Relaxed structures from a DFT study of Os on Nb's site at the 1/2⟨111⟩ screw dislocation in Nb (Im-3m)

They can include metastable forms and reference structures, such as a clean host or a free molecule. Learned potentials proposed many of the starting structures, and made any amorphous part.

The defect in the dipole's cell (Nb404Os), relaxed in PBEsol with the first 222 atoms held:
405
Lattice="20.0833 -20.8592 1.4861 20.0833 20.8592 -1.4861 0 0 8.5031" pbc="T T T"
Nb 20.99 17.399 -1.175
Nb 11.526 10.426 -0.655
Nb 15.645 8.146 -0.403
Nb 15.648 12.7 -0.422
Nb 19.699 5.807 -0.261
Nb 19.711 10.424 -0.332
Nb 19.703 15.042 -0.294
Nb 15.62 3.591 -0.241
Nb 19.57 1.177 -0.067
Nb 6.013 5.881 -0.106
Nb 19.572 19.676 -0.13
Nb 15.473 -1.025 0.122
Nb 10.142 3.651 0.221
Nb 10.147 8.156 0.206
Nb 27.484 -3.616 0.392
Nb 4.822 -1.022 0.353
Nb 14.277 5.873 0.534
Nb 14.278 10.423 0.451
Nb 18.362 8.129 0.621
Nb 18.365 12.718 0.604
Nb 22.359 15.099 0.624
Nb 8.775 1.329 0.714
Nb 4.669 3.598 0.686
Nb 18.322 17.317 0.713
Nb 31.622 -5.887 0.841
Nb 18.316 3.533 0.764
Nb 22.243 1.089 0.862
Nb 14.212 1.311 0.86
Nb 18.139 -1.093 1.017
Nb 8.76 5.883 1.038
Nb 22.065 -3.538 1.114
Nb 35.714 -3.602 1.193
Nb 3.562 -3.392 1.203
Nb 7.447 -1.036 1.178
Nb 22.019 -8.134 1.258
Nb 26.105 -5.878 1.344
Nb 12.903 8.155 1.34
Nb 12.908 12.694 1.323
Nb 26.103 -10.428 1.428
Nb 3.401 1.272 1.47
Nb 12.898 3.611 1.486
Nb 17.011 10.423 1.508
Nb 17.003 5.857 1.586
Nb 21.047 12.747 1.558
Nb 17.01 14.989 1.551
Nb 30.235 -8.16 1.673
Nb 30.24 -3.655 1.658
Nb 10.145 -1.034 1.655
Nb 20.987 3.453 1.705
Nb 20.99 17.399 1.659
Nb 16.892 1.268 1.823
Nb 7.389 3.617 1.793
Nb 20.811 -1.182 1.946
Nb 20.809 -19.681 2.008
Nb 34.369 -5.885 1.985
Nb 20.682 -5.812 2.14
Nb 24.762 -3.595 2.12
Nb 12.847 -1.041 2.131
Nb 11.53 5.879 2.225
Nb 11.526 10.426 2.18
Nb 24.733 -12.705 2.3
Nb 24.736 -8.151 2.282
Nb 2.158 -1.094 2.29
Nb 6.077 1.315 2.434
Nb 15.645 8.146 2.431
Nb 15.648 12.7 2.413
Nb 28.855 -10.43 2.534
Nb 28.852 -5.884 2.488
Nb 19.711 10.424 2.502
Nb 19.703 15.042 2.541
Nb 11.511 1.324 2.578
Nb 15.62 3.591 2.593
Nb 19.699 5.807 2.573
Nb 6.013 5.881 2.729
Nb 19.572 19.676 2.705
Nb 19.57 1.177 2.767
Nb 32.993 -3.622 2.92
Nb 23.49 -1.273 2.89
Nb 19.394 -3.457 3.008
Nb 15.473 -1.025 2.956
Nb 10.147 8.156 3.04
Nb 23.378 -5.862 3.127
Nb 10.142 3.651 3.055
Nb 23.371 -14.994 3.162
Nb 23.37 -10.428 3.205
Nb 27.484 -3.616 3.227
Nb 4.822 -1.022 3.187
Nb 14.278 10.423 3.285
Nb 27.473 -12.699 3.39
Nb 27.478 -8.159 3.373
Nb 14.277 5.873 3.369
Nb 18.365 12.718 3.439
Nb 8.775 1.329 3.548
Nb 4.669 3.598 3.52
Nb 18.362 8.129 3.456
Nb 22.359 15.099 3.459
Nb 18.322 17.317 3.547
Nb 18.316 3.533 3.599
Nb 31.622 -5.887 3.676
Nb 22.243 1.089 3.696
Nb 14.212 1.311 3.694
Nb 22.065 -3.538 3.949
Nb 18.139 -1.093 3.851
Nb 8.76 5.883 3.872
Nb 22.059 -17.322 4
Nb 35.714 -3.602 4.027
Nb 3.562 -3.392 4.038
Nb 7.447 -1.036 4.012
Nb 22.019 -8.134 4.092
Nb 26.105 -5.878 4.179
Nb 12.903 8.155 4.175
Nb 12.908 12.694 4.157
Nb 26.103 -10.428 4.262
Nb 3.401 1.272 4.305
Nb 12.898 3.611 4.321
Nb 17.011 10.423 4.342
Nb 17.003 5.857 4.421
Nb 21.047 12.747 4.392
Nb 17.01 14.989 4.386
Nb 30.235 -8.16 4.508
Nb 30.24 -3.655 4.492
Nb 10.145 -1.034 4.489
Nb 20.987 3.453 4.539
Nb 20.99 17.399 4.494
Nb 7.389 3.617 4.627
Nb 16.892 1.268 4.657
Nb 20.809 -19.681 4.843
Nb 34.369 -5.885 4.819
Nb 20.811 -1.182 4.78
Nb 20.682 -5.812 4.975
Nb 24.762 -3.596 4.954
Nb 12.847 -1.041 4.966
Nb 11.526 10.426 5.014
Nb 24.733 -12.705 5.135
Nb 24.736 -8.151 5.116
Nb 2.158 -1.094 5.124
Nb 11.53 5.879 5.059
Nb 15.648 12.7 5.247
Nb 28.852 -5.884 5.322
Nb 6.077 1.315 5.268
Nb 15.645 8.146 5.265
Nb 19.711 10.424 5.336
Nb 28.855 -10.43 5.368
Nb 11.511 1.324 5.412
Nb 15.62 3.591 5.428
Nb 19.699 5.807 5.407
Nb 19.703 15.042 5.375
Nb 19.572 19.676 5.539
Nb 19.57 1.177 5.602
Nb 6.013 5.881 5.563
Nb 23.49 -1.273 5.725
Nb 32.993 -3.622 5.755
Nb 19.394 -3.457 5.843
Nb 15.473 -1.025 5.79
Nb 10.142 3.651 5.89
Nb 10.147 8.156 5.874
Nb 23.371 -14.994 5.996
Nb 23.37 -10.427 6.039
Nb 23.378 -5.862 5.961
Nb 4.822 -1.022 6.022
Nb 27.484 -3.616 6.061
Nb 14.278 10.423 6.12
Nb 27.473 -12.699 6.225
Nb 27.478 -8.159 6.207
Nb 14.277 5.873 6.203
Nb 18.362 8.129 6.29
Nb 18.365 12.718 6.273
Nb 22.359 15.099 6.293
Nb 8.775 1.329 6.382
Nb 18.316 3.533 6.433
Nb 4.669 3.598 6.355
Nb 18.322 17.317 6.382
Nb 31.622 -5.887 6.51
Nb 22.243 1.089 6.53
Nb 14.212 1.311 6.529
Nb 18.139 -1.093 6.686
Nb 8.76 5.883 6.706
Nb 22.059 -17.322 6.834
Nb 22.065 -3.538 6.783
Nb 7.447 -1.036 6.847
Nb 22.019 -8.134 6.926
Nb 35.714 -3.602 6.861
Nb 3.562 -3.392 6.872
Nb 26.105 -5.878 7.013
Nb 12.903 8.155 7.009
Nb 12.908 12.694 6.991
Nb 26.103 -10.428 7.097
Nb 3.401 1.272 7.139
Nb 12.898 3.611 7.155
Nb 17.011 10.423 7.177
Nb 21.047 12.747 7.226
Nb 17.01 14.989 7.22
Nb 30.235 -8.16 7.342
Nb 30.24 -3.655 7.327
Nb 10.145 -1.034 7.324
Nb 17.003 5.857 7.255
Nb 20.987 3.453 7.373
Nb 16.892 1.268 7.491
Nb 7.389 3.617 7.461
Nb 20.811 -1.182 7.614
Nb 20.809 -19.681 7.677
Nb 34.369 -5.885 7.653
Nb 20.682 -5.812 7.809
Nb 24.762 -3.595 7.789
Nb 12.847 -1.041 7.8
Nb 11.53 5.879 7.894
Nb 24.733 -12.705 7.969
Nb 24.736 -8.151 7.951
Nb 2.158 -1.094 7.958
Nb 6.077 1.315 8.103
Nb 28.855 -10.43 8.202
Nb 28.852 -5.884 8.157
Nb 11.511 1.324 8.247
Nb 32.993 -3.622 8.589
Nb 23.49 -1.273 8.559
Nb 19.394 -3.457 8.677
Nb 23.371 -14.994 8.831
Nb 23.378 -5.862 8.795
Nb 23.37 -10.427 8.874
Nb 27.478 -8.159 9.042
Nb 27.473 -12.699 9.059
Nb 22.059 -17.322 9.669
Nb 27.621 10.418 -0.608
Nb 23.686 8.081 -0.387
Nb 23.693 12.772 -0.399
Nb 34.169 3.387 -0.145
Nb 30.236 1.043 0.228
Nb 30.26 5.784 0.182
Nb 36.978 -1.274 0.408
Nb 26.316 8.072 0.418
Nb 26.316 12.779 0.421
Nb 11.457 -8.109 0.644
Nb 11.462 -3.394 0.558
Nb 26.298 3.373 0.578
Nb 22.357 5.752 0.649
Nb 22.373 10.428 0.581
Nb 32.932 1.048 0.704
Nb 36.815 3.394 0.684
Nb 7.54 -5.734 0.913
Nb 26.172 -1.313 1.018
Nb 32.848 5.743 0.966
Nb 18.022 -5.76 1.226
Nb 31.608 -1.323 1.172
Nb 28.931 8.08 1.211
Nb 18.025 -15.1 1.267
Nb 22.018 -12.723 1.277
Nb 18.011 -10.433 1.306
Nb 14.086 -3.377 1.294
Nb 28.924 3.394 1.312
Nb 14.067 -8.098 1.442
Nb 25.006 10.425 1.424
Nb 14.042 -12.787 1.461
Nb 35.556 1.023 1.529
Nb 24.997 5.725 1.488
Nb 24.994 15.132 1.472
Nb 21.046 8.103 1.57
Nb 10.174 -10.485 1.656
Nb 10.148 -5.753 1.671
Nb 24.911 1.022 1.754
Nb 31.55 3.407 1.942
Nb 6.209 -3.372 2.03
Nb 31.55 8.08 1.958
Nb 16.735 -3.394 2.119
Nb 28.875 -1.327 2.136
Nb 20.68 -15.048 2.176
Nb 20.672 -10.428 2.215
Nb 27.626 10.419 2.225
Nb 16.706 -12.776 2.289
Nb 16.687 -8.092 2.265
Nb 34.302 -1.315 2.28
Nb 27.628 5.732 2.275
Nb 12.76 -5.743 2.421
Nb 38.22 1.09 2.426
Nb 23.688 8.081 2.444
Nb 23.694 12.774 2.435
Nb 12.765 -10.454 2.474
Nb 27.54 1.041 2.575
Nb 23.648 3.387 2.588
Nb 8.844 -8.097 2.698
Nb 34.175 3.373 2.696
Nb 8.833 -3.387 2.767
Nb 30.24 5.753 3.037
Nb 19.39 -17.404 3.059
Nb 19.335 -8.107 3.145
Nb 30.238 1.044 3.06
Nb 19.338 -12.752 3.165
Nb 15.386 -5.731 3.213
Nb 36.978 -1.275 3.243
Nb 15.388 -15.122 3.251
Nb 15.377 -10.445 3.288
Nb 26.299 8.072 3.262
Nb 26.315 12.777 3.254
Nb 11.462 -3.392 3.392
Nb 26.297 3.374 3.411
Nb 22.371 10.428 3.413
Nb 11.457 -8.112 3.475
Nb 32.929 1.045 3.54
Nb 36.816 3.393 3.518
Nb 22.356 5.752 3.481
Nb 7.539 -5.731 3.748
Nb 32.842 5.741 3.802
Nb 26.172 -1.315 3.852
Nb 31.608 -1.323 4.006
Nb 28.927 8.08 4.047
Nb 18.025 -15.105 4.1
Nb 22.018 -12.723 4.111
Nb 18.013 -10.428 4.138
Nb 18.021 -5.759 4.061
Nb 14.086 -3.376 4.127
Nb 28.919 3.389 4.143
Nb 14.07 -12.788 4.307
Nb 14.074 -8.082 4.284
Nb 24.988 5.72 4.324
Nb 24.998 10.429 4.261
Nb 24.995 15.13 4.307
Nb 35.556 1.023 4.364
Nb 21.044 8.103 4.405
Nb 10.154 -10.452 4.511
Nb 10.151 -5.75 4.501
Nb 24.912 1.023 4.588
Nb 31.55 3.407 4.784
Nb 6.208 -3.371 4.864
Nb 31.533 8.078 4.892
Nb 20.679 -15.049 5.013
Nb 16.736 -3.392 4.953
Nb 28.876 -1.325 4.971
Nb 16.703 -12.776 5.119
Nb 20.671 -10.427 5.052
Nb 16.687 -8.091 5.1
Nb 34.302 -1.316 5.115
Nb 27.622 5.737 5.114
Nb 27.62 10.413 5.063
Nb 12.76 -10.453 5.311
Nb 12.758 -5.739 5.258
Nb 38.222 1.09 5.261
Nb 23.686 8.081 5.279
Nb 23.692 12.773 5.27
Nb 27.538 1.042 5.411
Nb 23.646 3.387 5.423
Nb 8.839 -8.09 5.529
Nb 34.171 3.378 5.527
Nb 8.833 -3.388 5.603
Nb 19.388 -17.405 5.893
Nb 30.234 1.047 5.897
Nb 30.233 5.757 5.875
Nb 19.335 -12.752 5.999
Nb 19.333 -8.106 5.98
Nb 15.385 -5.73 6.049
Nb 15.383 -15.127 6.091
Nb 15.372 -10.44 6.126
Nb 36.978 -1.274 6.077
Nb 26.295 8.072 6.094
Nb 26.316 12.776 6.089
Nb 11.462 -3.392 6.227
Nb 26.298 3.375 6.245
Nb 11.458 -8.113 6.316
Nb 22.356 5.752 6.318
Nb 22.371 10.427 6.25
Nb 32.932 1.046 6.372
Nb 36.815 3.391 6.351
Nb 7.538 -5.731 6.584
Nb 26.172 -1.313 6.686
Nb 32.826 5.774 6.659
Nb 31.607 -1.323 6.84
Nb 18.019 -15.101 6.936
Nb 22.015 -12.723 6.946
Nb 18.022 -5.758 6.896
Nb 28.954 8.08 6.891
Nb 18.005 -10.432 6.974
Nb 14.086 -3.375 6.963
Nb 28.925 3.404 6.982
Nb 14.067 -12.787 7.144
Nb 14.069 -8.089 7.115
Nb 25 10.424 7.093
Nb 24.994 15.13 7.142
Nb 35.555 1.026 7.2
Nb 24.99 5.725 7.157
Nb 21.042 8.103 7.239
Nb 10.148 -10.454 7.346
Nb 10.148 -5.755 7.339
Nb 24.911 1.023 7.423
Nb 31.55 3.402 7.615
Nb 6.209 -3.373 7.699
Os 31.543 8.079 7.676
Nb 20.678 -15.049 7.845
Nb 16.735 -3.394 7.788
Nb 28.874 -1.325 7.805
Nb 20.67 -10.427 7.884
Nb 16.687 -8.089 7.933
Nb 34.301 -1.315 7.948
Nb 27.624 5.733 7.945
Nb 16.685 -12.776 7.964
Nb 12.761 -5.741 8.089
Nb 38.221 1.091 8.094
Nb 12.741 -10.486 8.167
Nb 27.54 1.045 8.242
Nb 23.646 3.388 8.258
Nb 8.846 -8.105 8.37
Nb 8.834 -3.389 8.437
Nb 19.389 -17.403 8.728
Nb 19.337 -12.752 8.83
Nb 19.334 -8.108 8.813
Nb 15.388 -15.127 8.923
Nb 15.385 -5.734 8.884
Nb 15.377 -10.44 8.959

The defect in the dipole's cell (Nb404Os), relaxed in PBEsol with the first 222 atoms held:
405
Lattice="20.0833 -20.8592 1.4861 20.0833 20.8592 -1.4861 0 0 8.5031" pbc="T T T"
Nb 20.99 17.399 -1.175
Nb 27.617 10.427 -0.593
Nb 15.645 8.146 -0.403
Nb 23.689 8.079 -0.38
Nb 15.648 12.7 -0.422
Nb 23.69 12.772 -0.394
Nb 19.711 10.424 -0.332
Nb 19.703 15.042 -0.294
Nb 34.175 3.365 -0.151
Nb 15.62 3.591 -0.241
Nb 6.013 5.881 -0.106
Nb 19.572 19.676 -0.13
Nb 10.142 3.651 0.221
Nb 36.981 -1.276 0.408
Nb 4.822 -1.022 0.353
Nb 26.309 8.07 0.441
Nb 26.31 12.783 0.428
Nb 14.277 5.873 0.534
Nb 14.278 10.423 0.451
Nb 11.457 -8.085 0.644
Nb 11.462 -3.385 0.558
Nb 18.362 8.129 0.621
Nb 22.372 10.425 0.586
Nb 18.365 12.718 0.604
Nb 22.359 15.099 0.624
Nb 8.775 1.329 0.714
Nb 36.821 3.387 0.676
Nb 4.669 3.598 0.686
Nb 18.322 17.317 0.713
Nb 7.535 -5.726 0.917
Nb 14.212 1.311 0.86
Nb 32.847 5.721 0.962
Nb 8.76 5.883 1.038
Nb 3.562 -3.392 1.203
Nb 7.447 -1.036 1.178
Nb 28.925 8.08 1.235
Nb 18.022 -15.104 1.255
Nb 12.903 8.155 1.34
Nb 14.072 -8.076 1.438
Nb 25.001 10.426 1.438
Nb 14.071 -12.788 1.451
Nb 35.56 1.017 1.526
Nb 3.401 1.272 1.47
Nb 12.898 3.611 1.486
Nb 17.011 10.423 1.508
Nb 24.991 15.132 1.475
Nb 17.003 5.857 1.586
Nb 21.045 8.102 1.573
Nb 21.047 12.747 1.558
Nb 17.01 14.989 1.551
Nb 10.149 -10.432 1.682
Nb 10.148 -5.739 1.67
Nb 10.145 -1.034 1.655
Nb 20.99 17.399 1.659
Nb 7.389 3.617 1.793
Nb 20.809 -19.681 2.008
Nb 6.207 -3.37 2.03
Nb 31.542 8.079 2.007
Nb 12.847 -1.041 2.131
Nb 20.678 -15.047 2.173
Nb 11.53 5.879 2.225
Nb 27.617 10.427 2.242
Nb 16.691 -12.777 2.273
Nb 2.158 -1.094 2.29
Nb 12.761 -5.727 2.421
Nb 38.224 1.089 2.424
Nb 6.077 1.315 2.434
Nb 15.645 8.146 2.431
Nb 15.648 12.7 2.413
Nb 23.69 12.772 2.44
Nb 12.764 -10.432 2.472
Nb 23.689 8.079 2.455
Nb 19.711 10.424 2.502
Nb 19.703 15.042 2.541
Nb 11.511 1.324 2.578
Nb 15.62 3.591 2.593
Nb 8.84 -8.084 2.707
Nb 34.175 3.365 2.683
Nb 6.013 5.881 2.729
Nb 19.572 19.676 2.705
Nb 8.831 -3.384 2.768
Nb 19.392 -17.403 3.054
Nb 10.142 3.651 3.055
Nb 15.39 -15.137 3.239
Nb 23.371 -14.994 3.162
Nb 36.981 -1.276 3.243
Nb 4.822 -1.022 3.187
Nb 15.38 -10.431 3.275
Nb 26.309 8.07 3.276
Nb 14.278 10.423 3.285
Nb 26.31 12.783 3.262
Nb 11.462 -3.385 3.392
Nb 14.277 5.873 3.369
Nb 22.372 10.425 3.42
Nb 18.365 12.718 3.439
Nb 11.457 -8.085 3.478
Nb 8.775 1.329 3.548
Nb 36.821 3.387 3.51
Nb 4.669 3.598 3.52
Nb 18.362 8.129 3.456
Nb 22.359 15.099 3.459
Nb 18.322 17.317 3.547
Nb 14.212 1.311 3.694
Nb 7.535 -5.726 3.752
Nb 32.847 5.721 3.796
Nb 8.76 5.883 3.872
Nb 22.059 -17.322 4
Nb 3.562 -3.392 4.038
Nb 7.447 -1.036 4.012
Nb 18.022 -15.104 4.089
Nb 28.925 8.08 4.069
Nb 12.903 8.155 4.175
Nb 14.071 -12.788 4.286
Nb 14.072 -8.076 4.272
Nb 3.401 1.272 4.305
Nb 12.898 3.611 4.321
Nb 17.011 10.423 4.342
Nb 25.001 10.426 4.272
Nb 24.991 15.132 4.309
Nb 35.56 1.017 4.36
Nb 17.003 5.857 4.421
Nb 21.044 8.102 4.407
Nb 21.047 12.747 4.392
Nb 17.01 14.989 4.386
Nb 10.149 -10.432 4.517
Nb 10.148 -5.739 4.504
Nb 10.145 -1.034 4.489
Nb 20.99 17.399 4.494
Nb 7.389 3.617 4.627
Nb 20.809 -19.681 4.843
Nb 31.542 8.079 4.841
Nb 6.207 -3.37 4.864
Nb 20.678 -15.047 5.007
Nb 12.847 -1.041 4.966
Nb 16.691 -12.777 5.107
Nb 2.158 -1.094 5.124
Nb 11.53 5.879 5.059
Nb 27.617 10.427 5.076
Nb 15.648 12.7 5.247
Nb 12.764 -10.432 5.306
Nb 12.761 -5.727 5.255
Nb 38.224 1.089 5.258
Nb 6.077 1.315 5.268
Nb 15.645 8.146 5.265
Nb 23.689 8.079 5.289
Nb 19.711 10.424 5.336
Nb 23.69 12.772 5.275
Nb 11.511 1.324 5.412
Nb 15.62 3.591 5.428
Nb 19.703 15.042 5.375
Nb 8.84 -8.084 5.541
Nb 34.175 3.365 5.518
Nb 19.572 19.676 5.539
Nb 8.831 -3.384 5.602
Nb 6.013 5.881 5.563
Nb 19.392 -17.404 5.888
Nb 10.142 3.651 5.89
Nb 23.371 -14.994 5.996
Nb 4.822 -1.022 6.022
Nb 15.39 -15.137 6.073
Nb 15.38 -10.431 6.11
Nb 36.981 -1.276 6.077
Nb 26.309 8.07 6.11
Nb 14.278 10.423 6.12
Nb 26.31 12.783 6.096
Nb 11.462 -3.385 6.226
Nb 14.277 5.873 6.203
Nb 11.457 -8.085 6.313
Nb 36.821 3.387 6.344
Nb 18.362 8.129 6.29
Nb 22.372 10.425 6.254
Nb 18.365 12.718 6.273
Nb 22.359 15.099 6.293
Nb 8.775 1.329 6.382
Nb 4.669 3.598 6.355
Nb 18.322 17.317 6.382
Nb 14.212 1.311 6.529
Nb 7.535 -5.726 6.586
Nb 32.847 5.721 6.63
Nb 8.76 5.883 6.706
Nb 22.059 -17.322 6.834
Nb 7.447 -1.036 6.847
Nb 18.022 -15.104 6.923
Nb 3.562 -3.392 6.872
Nb 28.925 8.08 6.903
Nb 12.903 8.155 7.009
Nb 14.071 -12.788 7.12
Nb 14.072 -8.075 7.106
Nb 3.401 1.272 7.139
Nb 25.001 10.426 7.107
Nb 24.991 15.132 7.143
Nb 35.56 1.017 7.195
Nb 12.898 3.611 7.155
Nb 21.045 8.102 7.242
Nb 17.011 10.423 7.177
Nb 21.047 12.747 7.226
Nb 17.01 14.989 7.22
Nb 10.148 -5.739 7.339
Nb 10.145 -1.034 7.324
Nb 17.003 5.857 7.255
Nb 10.149 -10.432 7.351
Nb 7.389 3.617 7.461
Nb 20.809 -19.681 7.677
Nb 6.207 -3.37 7.699
Nb 31.542 8.079 7.675
Nb 20.678 -15.047 7.841
Nb 12.847 -1.041 7.8
Nb 16.691 -12.777 7.942
Nb 11.53 5.879 7.894
Nb 2.158 -1.094 7.958
Nb 12.764 -10.432 8.14
Nb 12.761 -5.727 8.089
Nb 38.224 1.089 8.092
Nb 6.077 1.315 8.103
Nb 11.511 1.324 8.247
Nb 8.84 -8.084 8.375
Nb 8.831 -3.384 8.437
Nb 19.392 -17.403 8.723
Nb 23.371 -14.994 8.831
Nb 15.39 -15.137 8.907
Nb 15.38 -10.431 8.944
Nb 22.059 -17.322 9.669
Nb 11.526 10.428 -0.66
Nb 19.698 5.808 -0.259
Nb 23.64 3.386 -0.227
Nb 19.573 1.175 -0.057
Nb 15.478 -1.027 0.121
Nb 30.227 1.023 0.235
Nb 30.234 5.732 0.211
Nb 10.146 8.158 0.203
Nb 27.431 -3.612 0.362
Nb 26.29 3.358 0.596
Nb 32.931 1.029 0.701
Nb 22.357 5.753 0.657
Nb 31.611 -5.884 0.832
Nb 18.315 3.532 0.767
Nb 22.235 1.096 0.875
Nb 26.152 -1.32 1.026
Nb 18.149 -1.099 1.02
Nb 22.087 -3.529 1.119
Nb 18.041 -5.752 1.223
Nb 35.71 -3.601 1.191
Nb 31.596 -1.338 1.158
Nb 22.015 -12.722 1.273
Nb 18.011 -10.427 1.293
Nb 22.028 -8.126 1.251
Nb 26.1 -5.87 1.321
Nb 14.092 -3.373 1.293
Nb 28.919 3.376 1.329
Nb 12.905 12.698 1.317
Nb 26.1 -10.422 1.416
Nb 24.993 5.719 1.507
Nb 30.224 -3.654 1.643
Nb 30.226 -8.157 1.659
Nb 20.985 3.453 1.713
Nb 24.897 1.013 1.773
Nb 16.893 1.264 1.825
Nb 31.549 3.375 1.949
Nb 34.365 -5.884 1.981
Nb 20.826 -1.184 1.956
Nb 20.708 -5.802 2.136
Nb 24.76 -3.585 2.069
Nb 16.743 -3.393 2.118
Nb 28.848 -1.339 2.135
Nb 20.672 -10.425 2.21
Nb 11.527 10.427 2.173
Nb 24.73 -12.702 2.297
Nb 16.7 -8.081 2.258
Nb 24.736 -8.138 2.267
Nb 34.301 -1.32 2.276
Nb 27.621 5.718 2.296
Nb 28.853 -10.431 2.524
Nb 28.837 -5.88 2.469
Nb 27.531 1.034 2.605
Nb 23.642 3.389 2.606
Nb 19.698 5.807 2.575
Nb 19.567 1.174 2.776
Nb 32.987 -3.621 2.914
Nb 23.494 -1.275 2.911
Nb 19.4 -3.457 3.017
Nb 15.476 -1.028 2.955
Nb 30.235 5.733 3.045
Nb 10.147 8.156 3.038
Nb 19.345 -8.1 3.137
Nb 23.394 -5.849 3.121
Nb 30.228 1.022 3.068
Nb 19.334 -12.751 3.156
Nb 23.371 -10.423 3.199
Nb 15.393 -5.727 3.208
Nb 27.463 -3.616 3.217
Nb 27.472 -12.7 3.385
Nb 27.477 -8.166 3.359
Nb 26.29 3.36 3.431
Nb 32.931 1.029 3.536
Nb 22.358 5.753 3.494
Nb 18.314 3.53 3.604
Nb 31.612 -5.886 3.665
Nb 22.235 1.094 3.708
Nb 26.157 -1.329 3.865
Nb 18.145 -1.098 3.856
Nb 35.711 -3.601 4.026
Nb 22.087 -3.534 3.952
Nb 31.595 -1.337 3.993
Nb 22.015 -12.72 4.11
Nb 18.011 -10.426 4.129
Nb 22.024 -8.136 4.08
Nb 18.036 -5.755 4.061
Nb 14.09 -3.373 4.127
Nb 26.102 -5.873 4.157
Nb 28.92 3.376 4.164
Nb 12.906 12.696 4.152
Nb 26.101 -10.429 4.252
Nb 24.994 5.717 4.342
Nb 30.234 -8.162 4.496
Nb 30.231 -3.656 4.475
Nb 20.984 3.452 4.547
Nb 24.904 1.011 4.611
Nb 16.892 1.263 4.661
Nb 34.365 -5.883 4.816
Nb 20.824 -1.192 4.793
Nb 31.55 3.376 4.783
Nb 20.672 -10.424 5.045
Nb 20.707 -5.801 4.975
Nb 24.765 -3.603 5.003
Nb 16.743 -3.393 4.953
Nb 28.849 -1.343 4.978
Nb 11.527 10.426 5.01
Nb 24.732 -12.703 5.132
Nb 16.698 -8.08 5.093
Nb 24.744 -8.14 5.105
Nb 34.3 -1.321 5.111
Nb 27.621 5.719 5.132
Nb 28.836 -5.886 5.308
Nb 28.854 -10.431 5.358
Nb 27.528 1.025 5.436
Nb 23.642 3.38 5.442
Nb 19.699 5.805 5.41
Nb 19.574 1.17 5.612
Nb 32.986 -3.621 5.749
Nb 23.495 -1.276 5.746
Nb 19.41 -3.457 5.847
Nb 15.476 -1.027 5.792
Nb 30.228 1.024 5.903
Nb 30.234 5.731 5.879
Nb 10.147 8.155 5.872
Nb 19.335 -12.749 5.99
Nb 23.372 -10.42 6.035
Nb 19.35 -8.098 5.974
Nb 23.398 -5.853 5.956
Nb 15.393 -5.726 6.044
Nb 27.465 -3.623 6.056
Nb 27.472 -12.7 6.221
Nb 27.479 -8.168 6.191
Nb 26.291 3.358 6.264
Nb 22.358 5.751 6.327
Nb 32.931 1.029 6.37
Nb 18.315 3.53 6.437
Nb 31.61 -5.886 6.5
Nb 22.244 1.079 6.551
Nb 26.142 -1.358 6.722
Nb 18.147 -1.1 6.689
Nb 22.129 -3.537 6.809
Nb 31.594 -1.338 6.826
Nb 22.016 -12.72 6.943
Nb 22.035 -8.119 6.924
Nb 18.037 -5.751 6.891
Nb 35.71 -3.602 6.86
Nb 18.012 -10.425 6.963
Nb 26.085 -5.841 7.003
Nb 14.091 -3.373 6.961
Nb 28.917 3.373 6.999
Nb 12.904 12.697 6.986
Nb 26.103 -10.426 7.086
Nb 24.992 5.717 7.176
Nb 30.23 -8.162 7.328
Nb 30.216 -3.656 7.313
Nb 24.903 1.011 7.444
Nb 20.986 3.452 7.38
Nb 16.894 1.264 7.495
Nb 20.824 -1.186 7.626
Nb 31.549 3.375 7.618
Nb 34.363 -5.884 7.65
Nb 20.707 -5.802 7.807
Os 24.763 -3.591 7.787
Nb 16.747 -3.393 7.788
Nb 28.854 -1.337 7.807
Nb 20.674 -10.422 7.877
Nb 16.7 -8.08 7.927
Nb 24.741 -8.142 7.938
Nb 34.3 -1.321 7.945
Nb 24.732 -12.702 7.966
Nb 27.62 5.718 7.965
Nb 28.836 -5.88 8.14
Nb 28.853 -10.43 8.195
Nb 27.523 1.02 8.269
Nb 32.983 -3.621 8.582
Nb 23.514 -1.303 8.57
Nb 19.419 -3.456 8.678
Nb 19.334 -12.751 8.825
Nb 19.349 -8.102 8.81
Nb 23.416 -5.814 8.765
Nb 23.369 -10.421 8.87
Nb 15.395 -5.727 8.877
Nb 27.469 -8.151 9.02
Nb 27.471 -12.698 9.055
